First-principles data

GaF3(11-20) [R-3c]/MgF2(101) [P4_2/mnm] | r2SCAN+rVV10 | work of separation 1.65 J/m² | shortest distance across 1.94 Å | interface dipole 1.97 eV
LaCuOS(102) [P4/nmm]/CuGaSe2(110) [I-42d] | r2SCAN+rVV10 | work of separation 0.831 J/m² | shortest distance across 1.89 Å | interface dipole -1.02 eV
Pm-3m SrTl(100) on R-3m CuInO2(01-12) | r2SCAN+rVV10 (remark: this method failed a lab check: work of separation) | work of separation 1.49 J/m²
InSb(110) [F-43m]/NaH(100) [Fm-3m] | r2SCAN+rVV10 | work of separation 0.336 J/m² | shortest distance across 1.92 Å | interface dipole 1.68 eV
Au(111) [Fm-3m]/NiWO4(010) [P2/c] | r2SCAN+rVV10 (remark: this method failed a lab check: work of separation) | work of separation 0.727 J/m²
RbMnF3(100) [Pm-3m]/InP(100) [F-43m] | r2SCAN+rVV10 | work of separation 0.805 J/m² | shortest distance across 2.20 Å | interface dipole 0.250 eV
TiW(111) [Fd-3m] [bcc (111)]/Cs2TeBr6(111) [Fm-3m] | r2SCAN+rVV10 (remark: this method failed a lab check: work of separation) | work of separation 1.54 J/m²
P42/nmc ZrO2(001) on P3121 Te(10-10) | r2SCAN+rVV10 | work of separation 0.344 J/m² | shortest distance across 2.85 Å | interface dipole 0.510 eV
Y3Ge4(001) [Cmcm]/SrS(100) [Fm-3m] | r2SCAN+rVV10 (remark: this method failed a lab check: work of separation) | work of separation 0.736 J/m²
TiN(001) in contact with Zr-terminated orthorhombic perovskite-type SrZrO3(010) | r2SCAN+rVV10 (remark: this method failed a lab check: a work of adhesion's change between two substrates) | work of separation 2.43 J/m² | work of adhesion (at most twice the metal's surface energy) 2.43 J/m²
P-3m1 MgCl2(0001) on R-3m B6As(10-11), fit 3 | r2SCAN+rVV10 | work of separation 0.179 J/m² | shortest distance across 3.57 Å | interface dipole -0.137 eV
Zr5Ge3(10-10) [P6_3/mcm]/CaZrO3(100) [Pnma] | r2SCAN+rVV10 (remark: this method failed a lab check: work of separation) | work of separation 2.35 J/m²
MgCl2(0001) [P-3m1]/CuCl(110) [F-43m] | r2SCAN+rVV10 | work of separation 0.150 J/m² | shortest distance across 3.27 Å | interface dipole 0.0673 eV
Pm-3m LaPb3(111) on F-43m BAs(111)B | r2SCAN+rVV10 (remark: this method failed a lab check: work of separation) | work of separation 1.30 J/m²
P42/mnm SnO2(110) on P63mc GaN(10-10) | r2SCAN+rVV10 | work of separation 1.39 J/m² | shortest distance across 1.84 Å | interface dipole 0.977 eV
NaCl(100) [Fm-3m]/YCuS2(100) [Pnma] | r2SCAN+rVV10 | work of separation 0.422 J/m² | shortest distance across 2.62 Å | interface dipole -1.38 eV
F-43m GaAs(100) on I-42m Cu2CdGeSe4(001) | r2SCAN+rVV10 | work of separation 1.21 J/m² | shortest distance across 2.34 Å | interface dipole 0.594 eV
Ho(0001) [P6_3/mmc]/SrS(100) [Fm-3m] | r2SCAN+rVV10 (remark: this method failed a lab check: work of separation) | work of separation 1.06 J/m²
NaBr(100) [Fm-3m]/BeTe(110) [F-43m] | r2SCAN+rVV10 | work of separation 0.163 J/m² | shortest distance across 2.39 Å | interface dipole -0.852 eV
BaO(100) [Fm-3m]/La2TiO5(100) [Pnma] | r2SCAN+rVV10 | work of separation 1.30 J/m² | shortest distance across 2.37 Å | interface dipole -1.84 eV
BaZrO3(110) [Pm-3m]/HfO2(100) [P4_2/nmc] | r2SCAN+rVV10 | work of separation 1.94 J/m² | shortest distance across 2.01 Å | interface dipole 0.0293 eV
Ta(100) [Im-3m]/NiSi(001) [Pnma], coincidence cell 2 | r2SCAN+rVV10 | work of separation 4.57 J/m² | shortest distance across 2.48 Å | contact potential -0.773 eV
ScB2(10-11) [P6/mmm]/HfO2(111) [Fm-3m] | r2SCAN+rVV10 (remark: this method failed a lab check: work of separation) | work of separation 1.62 J/m²
BaTe(100) [Fm-3m]/GeS(100) [Pnma], coincidence cell 2 | r2SCAN+rVV10 | work of separation 0.409 J/m² | shortest distance across 3.43 Å | interface dipole -0.382 eV